First-principles data

## SiTi (space group Fm3̄m, cubic)
PBEsol results
D(EF): 0.277 states/eV per atom
mean Fermi speed: 3.394 10⁵ m/s

## CoSb₆Te₂ (space group P6̄2m, hexagonal), P = 2 GPa
PBE results
D(EF): 0.636 states/eV per atom

## GaInAsSb (space group R3m, rhombohedral), biaxially strained by +3% in the (101̄0) plane
PBE results
D(EF): 0.108 states/eV per atom

## YSe (space group Fm3̄m, cubic), in the YS lattice
r2SCAN results
D(EF): 0.425 states/eV per atom
mean Fermi speed: 9.724 10⁵ m/s

## IrTe2 (space group P-3m1)
r2SCAN+rVV10 results
D(EF): 0.567 states/eV per atom
mean Fermi speed: 5.940 10⁵ m/s

## Mn₂BiTiO₆ (space group R3, rhombohedral)
r2SCAN results
D(EF): 0.477 states/eV per atom
spin polarization ratio near the Fermi energy: -100 %
largest atomic spin magnetic moment: 4.436 Bohr magnetons

## TiZrN₂ (space group P4/mmm, tetragonal)
r2SCAN results
D(EF): 0.411 states/eV per atom
mean Fermi speed: 7.450 10⁵ m/s
G_VRH: 170.9 GPa
Young's modulus (Voigt–Reuss–Hill average): 423.8 GPa
elastic stiffness constant C11: 493.0 GPa
elastic stiffness constant C12: 190.2 GPa

## SbO₂ (space group Fm3̄m, cubic)
SCAN results
D(EF): 0.453 states/eV per atom
mean Fermi speed: 4.059 10⁵ m/s

## In₂Zr₄BO (space group P3̄m1, trigonal), P = 8 GPa
RPBE results
D(EF): 0.551 states/eV per atom

## O3-NiLiO₂, in the LiMoO₂ lattice
PBEsol results
D(EF): 0.512 states/eV per atom
mean Fermi speed: 2.069 10⁵ m/s
spin polarization ratio near the Fermi energy: 100 %
largest atomic spin magnetic moment: 0.743 Bohr magnetons

## Nb2SC (space group Imm2)
PBEsol results
D(EF): 0.209 states/eV per atom
mean Fermi speed: 3.272 10⁵ m/s

## IrSe₂ (space group P3̄m1, trigonal), biaxially strained by -1.2% in the (0001) plane
rev-vdW-DF2 results
D(EF): 0.660 states/eV per atom
mean Fermi speed: 4.222 10⁵ m/s
total energy per atom referenced to zero strain: 3.804 meV/atom
mean in-plane stress σ∥ (positive = tensile): -2.489 GPa

## HgMoTa₂ (space group Fm3̄m, cubic)
r2SCAN results
D(EF): 0.221 states/eV per atom
mean Fermi speed: 2.580 10⁵ m/s

## VBiO₄ (space group P4̄m2, tetragonal), P = 20 GPa
WC results
D(EF): 0.746 states/eV per atom

## Sn₂NiCu₅ (space group Amm2, orthorhombic), P = 2.5 GPa
RPBE results
D(EF): 0.379 states/eV per atom

## NbGe₂ (space group Cmcm, orthorhombic)
PBEsol results
D(EF): 0.540 states/eV per atom

## TaSiC₂ (space group P6₃mc, hexagonal), P = 3 GPa
PBEsol results
D(EF): 0.363 states/eV per atom

## TiScLu₂O₆ (space group I4/m, tetragonal)
r2SCAN results
D(EF): 0.443 states/eV per atom
spin polarization ratio near the Fermi energy: 87.49 %
largest atomic spin magnetic moment: 0.500 Bohr magnetons

## PbSiGe₂ (space group P3m1, trigonal), ε_biax = +1.5% in the (0001) plane, all other strains zero
PBE results
D(EF): 0.257 states/eV per atom
total energy per atom referenced to zero strain: 3.903 meV/atom
mean in-plane stress σ∥ (positive = tensile): 1.598 GPa

## antiperovskite Sc3InN (space group Pm-3m)
AM05 results
remark: doubtful
D(EF): 0.461 states/eV per atom

## PtPdCo2Si4 (space group Pm), -3% uniaxial strain along [010]
PBEsol results
D(EF): 0.305 states/eV per atom

## ReSSe, atomically thin sheet, in the WSSe lattice
r2SCAN results
D(EF): 1.252 states/eV per atom

## MoZrP (space group P6̄2m, hexagonal), biaxially strained by -1.6% in the (0001) plane
optB88-vdW results
D(EF): 0.455 states/eV per atom

## CoRh (space group P6̄m2, hexagonal), biaxially strained by +1.5% in the (112̄0) plane
PBEsol results
D(EF): 1.113 states/eV per atom
mean Fermi speed: 3.647 10⁵ m/s
spin polarization ratio near the Fermi energy: -16.37 %
largest atomic spin magnetic moment: 1.947 Bohr magnetons
total energy per atom referenced to zero strain: 8.093 meV/atom
mean in-plane stress σ∥ (positive = tensile): 7.011 GPa